Computed values

gaseous Mg(EtCp)(OH), name: (ethylcyclopentadienyl)(hydroxo)magnesium by ωB97M-V//ωB97X-D3(BJ) => change in cation energy upon geometry optimization from the neutral structure -0.35 eV
gaseous Ti(C5Me5)H3, name: trihydrido(pentamethylcyclopentadienyl)titanium by ωB97M-V//ωB97X-D3(BJ) => E(cation, rearranged minimum) − E(cation, neutral geometry) -1.50 eV, energy of the optimised anion relative to the vertically formed anion -0.35 eV
gaseous Y(NH2)(NMe2)2, name: amidobis(dimethylamido)yttrium by ωB97M-V//ωB97X-D3(BJ) => change in cation energy upon geometry optimization from the neutral structure -0.54 eV
gaseous PMe2(tBu), name: (tert-butyl)dimethylphosphine by ωB97M-V//ωB97X-D3(BJ) => change in cation energy upon geometry optimization from the neutral structure -0.67 eV
gaseous NbCl5(py), name: pentachloro(pyridine)niobium by ωB97M-V//ωB97X-D3(BJ) => change in cation energy upon geometry optimization from the neutral structure -0.89 eV, energy of the optimised anion relative to the vertically formed anion -0.40 eV
gaseous Zr(vinyl)(NMe2)3, name: tris(dimethylamido)(vinyl)zirconium by ωB97M-V//ωB97X-D3(BJ) => E(cation, rearranged minimum) − E(cation, neutral geometry) -0.93 eV